Relaxed structures from a DFT study of the reaction OH* + phenol → OPh* + H2O (surface group's replacement) on α-cristobalite SiO2(101) with 4.9 single silanols per nm²

They can include metastable forms, forms that only their symmetry keeps from distorting, and reference structures, such as a clean host or a free molecule. Many lattices were held, and may come from another functional. Learned potentials proposed many of the starting structures, and made any amorphous part.

A slab (6 C, 20 H, 64 O and 32 Si atoms), relaxed in r2SCAN+rVV10 with the first 40 atoms held:
122
Lattice="12.8567 0 0 -2.0524 12.6918 0 0 0 25" pbc="T T F"
H 7.08 2.814 6
H 3.353 5.987 6
H -0.375 9.16 6
H 8.755 12.333 6
H 1.73 0.184 6.474
H 10.859 3.357 6.474
H 7.132 6.53 6.474
H 3.405 9.703 6.474
O 5.86 1.102 7.332
O 2.133 4.275 7.332
O 11.262 7.448 7.332
O 7.535 10.621 7.332
Si 6.589 2.542 7.355
Si 2.862 5.715 7.355
Si -0.866 8.888 7.355
Si 8.264 12.061 7.355
Si 2.254 0.295 7.843
O 9.267 0.518 7.774
Si 11.383 3.467 7.843
O 5.539 3.691 7.774
Si 7.656 6.64 7.843
O 1.812 6.864 7.774
Si 3.929 9.813 7.843
O 10.941 10.037 7.774
O 0 2.816 7.898
O 9.129 5.989 7.898
O 5.402 9.162 7.898
O 1.675 12.335 7.898
Si 5.232 0.017 8.345
O 2.383 1.84 8.29
Si 1.505 3.19 8.345
O 11.512 5.013 8.29
Si 10.634 6.363 8.345
O 7.785 8.186 8.29
Si 6.907 9.536 8.345
O 4.058 11.358 8.29
O 7.806 2.577 8.414
O 4.078 5.75 8.414
O 0.351 8.923 8.414
O 9.481 12.096 8.414
Si 9.11 1.722 8.848
Si 10.774 11.237 8.85
O 10.409 2.679 8.864
Si 5.378 4.891 8.853
O 6.679 5.848 8.865
Si 1.65 8.067 8.858
O 2.955 9.02 8.866
O -0.773 12.186 8.868
O 5.257 0.633 9.839
O 1.54 3.836 9.821
O 10.674 7.016 9.817
O 6.912 10.158 9.835
O 8.943 1.153 10.349
O 5.193 4.295 10.344
O 10.51 10.667 10.336
O 1.456 7.517 10.367
O 0.138 2.125 11.225
O 9.183 5.356 11.19
Si 9.988 6.761 11.247
Si 4.599 0.379 11.288
Si 0.883 3.563 11.263
O 5.466 8.54 11.325
Si 6.278 9.94 11.3
O 1.765 11.653 11.266
O 3.58 1.587 11.625
O -0.162 4.746 11.602
O 8.975 7.966 11.586
O 5.301 11.182 11.637
Si 9.444 1.399 11.87
Si 5.675 4.513 11.877
Si 1.921 7.689 11.912
O -0.337 10.179 11.945
Si 11.051 10.833 11.851
O 10.903 0.767 12.133
O 7.153 3.91 12.125
O 3.394 7.075 12.135
O 9.568 2.968 12.229
O 5.778 6.081 12.233
Si 8.695 4.321 12.344
O -1.651 12.389 12.261
O 5.761 0.409 12.42
Si 12.462 1.097 12.37
O 2.047 3.602 12.387
O 11.141 6.744 12.382
Si 4.937 7.451 12.413
O 2.019 9.242 12.364
O 7.458 9.958 12.403
Si 1.161 10.613 12.358
Si -0.399 5.876 12.741
O 8.371 0.663 12.827
Si 3.359 2.728 12.756
O 4.641 3.713 12.835
O 0.871 6.87 12.836
Si 8.759 9.068 12.757
O 10.042 10.051 12.846
Si 5.084 12.322 12.759
O -0.151 1.791 13.827
O 8.92 5.025 13.8
O 1.185 11.373 13.791
O 5.104 8.03 13.919
H 9.828 4.985 14.14
H 0.76 1.749 14.157
O 2.997 2.04 14.187
O -0.761 5.151 14.157
H 6.004 8.224 14.216
O 8.424 8.323 14.163
O 4.965 11.596 14.211
H -0.405 4.266 14.302
H 8.696 7.401 14.251
H 3.434 1.207 14.414
H 1.64 10.97 14.544
H 6.103 1.208 15.165
C 4.032 11.749 15.191
H 3.855 9.629 15.421
C 5.67 0.319 15.614
C 3.506 10.595 15.773
C 4.704 0.42 16.612
C 2.542 10.715 16.77
H 4.379 1.403 16.937
H 2.127 9.817 17.218
C 2.104 11.97 17.187
H 1.348 12.056 17.959

A slab (6 C, 20 H, 64 O and 32 Si atoms), relaxed in r2SCAN+rVV10 with the first 40 atoms held:
122
Lattice="12.8567 0 0 -2.0524 12.6918 0 0 0 25" pbc="T T F"
H 7.08 2.814 6
H 3.353 5.987 6
H -0.375 9.16 6
H 8.755 12.333 6
H 1.73 0.184 6.474
H 10.859 3.357 6.474
H 7.132 6.53 6.474
H 3.405 9.703 6.474
O 5.86 1.102 7.332
O 2.133 4.275 7.332
O 11.262 7.448 7.332
O 7.535 10.621 7.332
Si 6.589 2.542 7.355
Si 2.862 5.715 7.355
Si -0.866 8.888 7.355
Si 8.264 12.061 7.355
Si 2.254 0.295 7.843
O 9.267 0.518 7.774
Si 11.383 3.467 7.843
O 5.539 3.691 7.774
Si 7.656 6.64 7.843
O 1.812 6.864 7.774
Si 3.929 9.813 7.843
O 10.941 10.037 7.774
O 0 2.816 7.898
O 9.129 5.989 7.898
O 5.402 9.162 7.898
O 1.675 12.335 7.898
Si 5.232 0.017 8.345
O 2.383 1.84 8.29
Si 1.505 3.19 8.345
O 11.512 5.013 8.29
Si 10.634 6.363 8.345
O 7.785 8.186 8.29
Si 6.907 9.536 8.345
O 4.058 11.358 8.29
O 7.806 2.577 8.414
O 4.078 5.75 8.414
O 0.351 8.923 8.414
O 9.481 12.096 8.414
Si 10.775 11.238 8.848
Si 9.108 1.72 8.853
O 10.409 2.677 8.864
Si 5.379 4.893 8.855
O 6.682 5.848 8.865
Si 1.65 8.065 8.853
O 2.953 9.021 8.867
O -0.772 12.186 8.868
O 5.256 0.621 9.844
O 1.532 3.83 9.825
O 10.675 7.013 9.818
O 6.926 10.178 9.824
O 10.52 10.662 10.335
O 8.932 1.154 10.355
O 5.192 4.331 10.359
O 1.448 7.489 10.351
O 0.135 2.116 11.237
O 9.224 5.322 11.199
O 5.475 8.51 11.235
Si 4.62 0.396 11.308
Si 0.878 3.556 11.27
Si 9.998 6.744 11.25
Si 6.267 9.926 11.271
O 1.737 11.694 11.313
O 3.62 1.623 11.631
O -0.168 4.739 11.616
O 8.965 7.935 11.586
O 5.254 11.132 11.623
Si 9.42 1.366 11.887
Si 5.679 4.544 11.892
Si 1.927 7.673 11.887
Si 11.039 10.827 11.856
O -0.346 10.173 11.982
O 10.892 0.751 12.124
O 7.154 3.932 12.123
O 3.406 7.074 12.105
O 9.539 2.932 12.272
O 5.793 6.107 12.281
O 2.028 9.236 12.295
Si 1.166 10.597 12.348
O -1.663 12.379 12.275
O 5.778 0.392 12.434
Si 12.446 1.089 12.377
O 2.043 3.602 12.391
Si 8.701 4.307 12.358
O 11.156 6.759 12.382
Si 4.943 7.478 12.373
O 7.438 9.928 12.387
Si -0.392 5.88 12.746
Si 8.742 9.045 12.748
O 8.366 0.597 12.832
Si 3.371 2.755 12.763
O 4.636 3.758 12.849
O 0.888 6.865 12.829
O 10.026 10.031 12.837
Si 5.077 12.25 12.79
O -0.177 1.776 13.836
O 8.924 5.035 13.804
O 5.105 8.184 13.832
O 1.305 11.282 13.827
H 0.728 1.729 14.179
O 3.01 2.06 14.191
H 9.825 4.98 14.157
O -0.76 5.181 14.171
H 8.666 7.372 14.231
H 6.001 8.217 14.195
O 8.413 8.302 14.157
O 4.96 11.56 14.247
H 4.703 10.632 14.286
H 3.512 1.28 14.45
H -0.376 4.315 14.354
H -0.414 9.325 14.435
C 1.223 10.597 15.026
C 0.283 9.59 15.224
H 2.843 11.734 15.845
C 2.108 10.958 16.035
C 0.246 8.93 16.447
H -0.481 8.14 16.601
C 2.054 10.294 17.255
C 1.128 9.277 17.465
H 2.748 10.57 18.042
H 1.093 8.757 18.416

A slab (6 C, 20 H, 64 O and 32 Si atoms), relaxed in r2SCAN+rVV10 with the first 40 atoms held:
122
Lattice="12.8567 0 0 -2.0524 12.6918 0 0 0 25" pbc="T T F"
H 7.08 2.814 6
H 3.353 5.987 6
H -0.375 9.16 6
H 8.755 12.333 6
H 1.73 0.184 6.474
H 10.859 3.357 6.474
H 7.132 6.53 6.474
H 3.405 9.703 6.474
O 5.86 1.102 7.332
O 2.133 4.275 7.332
O 11.262 7.448 7.332
O 7.535 10.621 7.332
Si 6.589 2.542 7.355
Si 2.862 5.715 7.355
Si -0.866 8.888 7.355
Si 8.264 12.061 7.355
Si 2.254 0.295 7.843
O 9.267 0.518 7.774
Si 11.383 3.467 7.843
O 5.539 3.691 7.774
Si 7.656 6.64 7.843
O 1.812 6.864 7.774
Si 3.929 9.813 7.843
O 10.941 10.037 7.774
O 0 2.816 7.898
O 9.129 5.989 7.898
O 5.402 9.162 7.898
O 1.675 12.335 7.898
Si 5.232 0.017 8.345
O 2.383 1.84 8.29
Si 1.505 3.19 8.345
O 11.512 5.013 8.29
Si 10.634 6.363 8.345
O 7.785 8.186 8.29
Si 6.907 9.536 8.345
O 4.058 11.358 8.29
O 7.806 2.577 8.414
O 4.078 5.75 8.414
O 0.351 8.923 8.414
O 9.481 12.096 8.414
Si 10.774 11.237 8.849
Si 9.109 1.72 8.853
O 10.409 2.677 8.864
Si 5.379 4.893 8.854
O 6.682 5.848 8.865
Si 1.65 8.065 8.853
O 2.953 9.021 8.868
O -0.771 12.185 8.869
O 5.255 0.621 9.844
O 1.536 3.838 9.821
O 10.672 7.012 9.819
O 6.924 10.18 9.823
O 10.51 10.662 10.333
O 8.939 1.151 10.355
O 5.194 4.326 10.357
O 1.45 7.488 10.35
O 0.144 2.114 11.218
O 9.221 5.326 11.205
O 5.474 8.515 11.236
Si 4.636 0.394 11.316
Si 0.88 3.557 11.261
Si 9.999 6.747 11.255
Si 6.265 9.931 11.271
O 1.786 11.674 11.339
O 3.62 1.61 11.641
O -0.169 4.733 11.615
O 8.97 7.939 11.598
O 5.254 11.138 11.624
Si 9.429 1.366 11.887
Si 5.684 4.54 11.889
Si 1.928 7.67 11.886
O -0.347 10.163 11.947
Si 11.039 10.822 11.852
O 10.903 0.755 12.129
O 7.157 3.928 12.125
O 3.409 7.076 12.11
O 9.545 2.933 12.266
O 5.795 6.105 12.274
O 2.022 9.229 12.309
O -1.652 12.379 12.259
O 5.798 0.415 12.436
Si 12.459 1.089 12.362
O 2.043 3.596 12.386
Si 8.704 4.306 12.361
O 11.16 6.754 12.383
Si 4.947 7.477 12.371
O 7.435 9.934 12.386
Si 1.154 10.589 12.35
Si -0.39 5.874 12.747
O 8.383 0.594 12.837
Si 3.373 2.754 12.759
O 4.639 3.754 12.845
O 0.896 6.852 12.83
Si 8.741 9.056 12.753
O 10.022 10.042 12.837
Si 5.085 12.256 12.795
O -0.148 1.786 13.819
O 8.926 5.021 13.812
O 5.117 8.174 13.834
O 1.189 11.272 13.837
H 0.78 1.841 14.097
O 2.994 2.077 14.194
H 9.829 4.974 14.161
O -0.748 5.168 14.172
H 6.018 8.204 14.187
O 8.388 8.325 14.163
O 4.956 11.565 14.249
H -0.4 4.281 14.323
H 8.711 7.424 14.286
H 4.742 10.627 14.285
H 3.528 1.337 14.501
H 1.482 8.874 14.937
C 0.426 10.745 14.87
H -0.767 12.517 15.003
C 0.674 9.465 15.354
C -0.59 11.526 15.405
C -0.13 8.959 16.37
C -1.381 11.012 16.426
H 0.053 7.957 16.742
H 10.674 11.618 16.835
C -1.159 9.726 16.906
H 11.073 9.324 17.695

A slab (6 C, 20 H, 64 O and 32 Si atoms), relaxed in r2SCAN+rVV10 with the first 40 atoms held:
122
Lattice="12.8567 0 0 -2.0524 12.6918 0 0 0 25" pbc="T T F"
H 7.08 2.814 6
H 3.353 5.987 6
H -0.375 9.16 6
H 8.755 12.333 6
H 1.73 0.184 6.474
H 10.859 3.357 6.474
H 7.132 6.53 6.474
H 3.405 9.703 6.474
O 5.86 1.102 7.332
O 2.133 4.275 7.332
O 11.262 7.448 7.332
O 7.535 10.621 7.332
Si 6.589 2.542 7.355
Si 2.862 5.715 7.355
Si -0.866 8.888 7.355
Si 8.264 12.061 7.355
Si 2.254 0.294 7.843
O 9.266 0.518 7.774
Si 11.383 3.467 7.843
O 5.539 3.691 7.774
Si 7.656 6.64 7.843
O 1.812 6.864 7.774
Si 3.929 9.813 7.843
O 10.942 10.037 7.774
O 0 2.816 7.898
O 9.129 5.989 7.898
O 5.402 9.162 7.898
O 1.675 12.335 7.898
Si 5.232 0.017 8.345
O 2.383 1.84 8.29
Si 1.505 3.19 8.345
O 11.512 5.013 8.29
Si 10.634 6.363 8.345
O 7.785 8.186 8.29
Si 6.907 9.536 8.345
O 4.058 11.358 8.29
O 7.806 2.577 8.414
O 4.078 5.75 8.414
O 0.351 8.923 8.414
O 9.48 12.096 8.414
Si 9.11 1.722 8.848
Si 10.774 11.237 8.85
O 10.41 2.678 8.865
Si 5.379 4.891 8.853
O 6.679 5.849 8.866
Si 1.651 8.067 8.858
O 2.956 9.02 8.867
O -0.773 12.187 8.869
O 5.258 0.634 9.839
O 1.54 3.836 9.822
O 10.672 7.017 9.817
O 6.914 10.159 9.834
O 8.944 1.15 10.349
O 5.194 4.295 10.344
O 10.511 10.664 10.335
O 1.457 7.517 10.367
O 0.13 2.133 11.231
O 9.183 5.361 11.198
Si 9.988 6.765 11.25
Si 4.599 0.384 11.289
Si 0.882 3.568 11.264
O 5.471 8.543 11.328
Si 6.28 9.945 11.299
O 1.764 11.66 11.269
O 3.583 1.594 11.626
O -0.158 4.757 11.602
O 8.977 7.972 11.591
O 5.3 11.186 11.632
Si 11.055 10.835 11.849
Si 9.445 1.398 11.87
Si 5.677 4.515 11.876
Si 1.926 7.693 11.91
O -0.334 10.18 11.945
O 10.902 0.765 12.138
O 7.154 3.911 12.129
O 3.398 7.077 12.134
O 9.569 2.967 12.223
O 5.781 6.084 12.229
Si 8.697 4.32 12.348
O -1.647 12.393 12.251
O 5.762 0.413 12.42
Si 12.462 1.098 12.373
O 2.046 3.605 12.388
O 11.143 6.752 12.383
Si 4.941 7.453 12.413
O 2.026 9.247 12.357
O 7.462 9.969 12.4
Si 1.164 10.615 12.359
Si -0.396 5.885 12.742
O 8.371 0.664 12.828
Si 3.359 2.734 12.757
O 4.64 3.72 12.835
O 0.875 6.879 12.839
Si 8.761 9.078 12.758
O 10.046 10.057 12.847
Si 5.084 12.323 12.756
O -0.148 1.78 13.833
O 8.924 5.014 13.808
O 1.186 11.364 13.797
O 5.107 8.028 13.921
H 9.834 4.976 14.142
H 0.764 1.739 14.16
O 2.999 2.048 14.19
O -0.76 5.162 14.158
H 6.006 8.227 14.216
O 8.417 8.341 14.166
O 4.962 11.587 14.204
H -0.383 4.289 14.319
H 8.709 7.427 14.27
H 3.452 1.228 14.43
H 1.666 10.972 14.539
H 6.115 1.213 15.14
C 4.039 11.753 15.191
H 3.857 9.637 15.447
C 5.682 0.329 15.602
C 3.515 10.608 15.791
C 4.723 0.445 16.604
C 2.558 10.743 16.795
H 4.4 1.432 16.92
C 2.124 12.003 17.197
H 2.144 9.852 17.256
H 1.372 12.101 17.972

A slab (6 C, 20 H, 64 O and 32 Si atoms), relaxed in r2SCAN+rVV10 with the first 40 atoms held:
122
Lattice="12.8567 0 0 -2.0524 12.6918 0 0 0 25" pbc="T T F"
H 7.08 2.814 6
H 3.353 5.987 6
H -0.375 9.16 6
H 8.755 12.333 6
H 1.73 0.184 6.474
H 10.859 3.357 6.474
H 7.132 6.53 6.474
H 3.405 9.703 6.474
O 5.86 1.102 7.332
O 2.133 4.275 7.332
O 11.262 7.448 7.332
O 7.535 10.621 7.332
Si 6.589 2.542 7.355
Si 2.862 5.715 7.355
Si -0.866 8.888 7.355
Si 8.264 12.061 7.355
Si 2.254 0.295 7.843
O 9.267 0.518 7.774
Si 11.383 3.467 7.843
O 5.539 3.691 7.774
Si 7.656 6.64 7.843
O 1.812 6.864 7.774
Si 3.929 9.813 7.843
O 10.941 10.037 7.774
O 0 2.816 7.898
O 9.129 5.989 7.898
O 5.402 9.162 7.898
O 1.675 12.335 7.898
Si 5.232 0.017 8.345
O 2.383 1.84 8.29
Si 1.505 3.19 8.345
O 11.512 5.013 8.29
Si 10.634 6.363 8.345
O 7.785 8.186 8.29
Si 6.907 9.536 8.345
O 4.058 11.358 8.29
O 7.806 2.577 8.414
O 4.078 5.75 8.414
O 0.351 8.923 8.414
O 9.481 12.096 8.414
Si 9.108 1.722 8.845
Si 10.776 11.238 8.849
O 10.409 2.677 8.865
Si 5.379 4.891 8.853
O 6.68 5.849 8.865
Si 1.65 8.065 8.858
O 2.954 9.021 8.867
O -0.772 12.187 8.869
O 5.251 0.653 9.823
O 1.557 3.82 9.831
O 10.681 7.012 9.818
O 6.885 10.171 9.837
O 8.933 1.139 10.34
O 5.207 4.294 10.348
O 10.518 10.676 10.34
O 1.459 7.497 10.36
O 0.173 2.088 11.226
O 9.232 5.323 11.199
Si 4.631 0.395 11.283
Si 0.914 3.528 11.277
Si 10.021 6.737 11.257
O 5.525 8.504 11.333
Si 6.302 9.921 11.323
O 1.83 11.655 11.312
O 3.586 1.579 11.631
O -0.134 4.705 11.628
O 9 7.93 11.613
Si 9.474 1.361 11.849
Si 11.095 10.811 11.845
O 5.295 11.111 11.76
Si 5.715 4.5 11.874
Si 1.954 7.662 11.898
O -0.289 10.167 11.899
O 10.934 0.714 12.063
O 7.19 3.882 12.109
O 3.431 7.042 12.089
O 9.606 2.926 12.223
Si 8.735 4.282 12.342
O 5.82 6.06 12.252
O 2.052 9.212 12.34
O -1.605 12.363 12.293
O 5.834 0.481 12.356
Si 12.478 1.059 12.356
O 2.065 3.543 12.418
O 11.186 6.726 12.378
Si 4.964 7.425 12.415
O 7.518 9.956 12.387
Si 1.205 10.583 12.364
O 8.432 0.617 12.83
Si 3.409 2.714 12.775
O 4.685 3.702 12.84
Si -0.361 5.853 12.75
O 0.919 6.833 12.833
Si 8.802 9.054 12.764
O 10.101 10.017 12.844
Si 5.094 12.334 12.79
O -0.202 1.758 13.822
O 8.949 4.964 13.809
O 5.082 8.004 13.92
O 1.254 11.177 13.87
H 1.065 12.109 14.024
H 9.859 4.941 14.143
H 0.665 1.665 14.235
O 3.13 1.988 14.208
O -0.736 5.148 14.173
O 8.455 8.343 14.184
H -0.37 4.271 14.334
H 8.743 7.431 14.304
H 5.962 8.225 14.25
O 4.825 11.774 14.298
H 6.993 1.732 14.668
H 3.851 1.924 14.854
C 6.333 1.195 15.342
C 4.156 12.5 15.25
H 3.237 10.734 16.024
C 3.327 11.809 16.129
C 5.605 1.888 16.307
H 5.713 2.966 16.378
C 2.605 12.511 17.086
C 4.759 1.206 17.177
H 1.951 11.97 17.76
H 4.192 1.749 17.925
